{"formula": "slab model of the orthorhombic Pca21 ZrO₂ (101) surface (free-standing, 8 cation layers)", "case": "bulk P ∥ c, clean slab", "xc": "r2SCAN+rVV10", "remark": "this method missed its lab check; it may have no barrier to the lower form; only metastable", "percentage change from bulk in the separation of cation layers 7 and 8 (labelled from the positively polarised face) [%]": -12.2}
{"formula": "free-standing HfO₂ slab (parent phase: tetragonal P42/nmc, orientation: (100), cation layers: 16)", "case": "indices in the a, b, c = 3.6, 3.6, 5.2 Å setting, adsorbate-free", "xc": "r2SCAN+rVV10", "remark": "this method missed its lab check", "relative change in interlayer spacing from the bulk value for cation layers 7 and 8 (layer 1 at the surface, mean of the two faces) [%]": -5.7, "relative change in interlayer spacing from the bulk value for cation layers 8 and 9 (layer 1 at the surface, mean of the two faces) [%]": 5.3}
{"formula": "free-standing Hf₀.₅Zr₀.₅O₂ slab (parent phase: tetragonal P42/nmc, orientation: (112), cation layers: 8)", "case": "hkl relative to a 3.6 Å × 3.6 Å × 5.2 Å cell, alternating Hf and Zr cation planes, each surface covered with 1 H₂O per 37 Å² cell", "xc": "r2SCAN+rVV10", "remark": "not checked against measurements; it may have no barrier to the lower form; sensitive to the arrangement of H; only metastable", "cation layer 7–8 spacing change vs. bulk (layer 1 on the higher-E_vac side) [%]": -7.8}